Simulation summary

Task: estimate the r²SCAN+D3(BJ)-ATM result for Ca<sub>2</sub>MgN<sub>6</sub>C<sub>6</sub>O<sub>6</sub> (space group R-3).
Answer: E<sub>f</sub> -1.3 eV/atom

Task: estimate the AM05 result for Mg<sub>4</sub>S<sub>2</sub>SeTe (space group I-42m) (remark: doubtful: it includes the strain energy of another functional's geometry).
Answer: E<sub>f</sub> -1.1 eV/atom

Q: What does PBEsol give for In4GaP5 (space group Imm2)?
A: The E<sub>f</sub> is -0.2 eV/atom.

Task: estimate the SG4 result for TiPdAl<sub>5</sub> (space group P4/mmm).
Answer: E<sub>f</sub> -0.4 eV/atom